{"compound": "Mg8Rh2Ir", "space_group": "No. 12", "method": "r2SCAN", "elastic stiffness C44 [GPa]": 39.8, "elastic stiffness C55 [GPa]": 16.8, "elastic stiffness C66 [GPa]": 50.9, "elastic stiffness C15 [GPa]": -13.7, "elastic stiffness C25 [GPa]": 14.2, "elastic stiffness C35 [GPa]": 0.8}
{"compound": "BaMoN3", "space_group": "No. 12", "method": "r2SCAN", "elastic stiffness C44 [GPa]": 49.6, "elastic stiffness C55 [GPa]": 43.2, "elastic stiffness C66 [GPa]": 38.3, "elastic stiffness C15 [GPa]": -14.0, "elastic stiffness C25 [GPa]": 3.9, "elastic stiffness C35 [GPa]": -1.3}
{"compound": "Sc8Ni2Rh", "space_group": "No. 12", "method": "r2SCAN", "elastic stiffness C11 [GPa]": 121, "elastic stiffness C12 [GPa]": 59.2, "elastic stiffness C13 [GPa]": 63.6, "elastic stiffness C22 [GPa]": 130, "elastic stiffness C23 [GPa]": 60.3, "elastic stiffness C33 [GPa]": 130}
{"compound": "Ag2ZnSiTe4", "space_group": "No. 82", "method": "r²SCAN+rVV10", "elastic stiffness C16 [GPa]": 0.0}
{"compound": "Ca2GaSbSe5", "space_group": "No. 36", "method": "r²SCAN+rVV10", "elastic stiffness C44 [GPa]": 20.5, "elastic stiffness C55 [GPa]": 38.5, "elastic stiffness C66 [GPa]": 23.5}
{"compound": "Ag2AlAsS4", "space_group": "No. 1", "method": "r2SCAN", "elastic stiffness C44 [GPa]": 16.1, "elastic stiffness C55 [GPa]": 16.6, "elastic stiffness C66 [GPa]": 13.9, "elastic stiffness C14 [GPa]": 5.0, "elastic stiffness C15 [GPa]": 5.6, "elastic stiffness C16 [GPa]": 2.0}
{"compound": "Y6Si2SbTe3", "space_group": "No. 12", "method": "r²SCAN+rVV10", "elastic stiffness C11 [GPa]": 145, "elastic stiffness C12 [GPa]": 22.7, "elastic stiffness C13 [GPa]": 28.3, "elastic stiffness C22 [GPa]": 123, "elastic stiffness C23 [GPa]": 56.3, "elastic stiffness C33 [GPa]": 115}
{"compound": "FeRh6Al", "space_group": "No. 12", "method": "r2SCAN", "elastic stiffness C11 [GPa]": 401, "elastic stiffness C12 [GPa]": 188, "elastic stiffness C13 [GPa]": 139, "elastic stiffness C22 [GPa]": 332, "elastic stiffness C23 [GPa]": 204, "elastic stiffness C33 [GPa]": 382}
{"compound": "HfZrSeS5", "space_group": "No. 6", "method": "r²SCAN+rVV10", "elastic stiffness C46 [GPa]": 1.9}
{"compound": "K2YBiTe4", "space_group": "No. 10", "method": "r²SCAN+rVV10", "elastic stiffness C46 [GPa]": 10.5}
{"compound": "CaWSbO6", "space_group": "No. 15", "method": "r²SCAN+U", "elastic stiffness C46 [GPa]": 11.3}
{"compound": "Ir2CuAl8", "space_group": "No. 71", "method": "r2SCAN", "elastic stiffness C44 [GPa]": 80.6, "elastic stiffness C55 [GPa]": 105, "elastic stiffness C66 [GPa]": 35.0}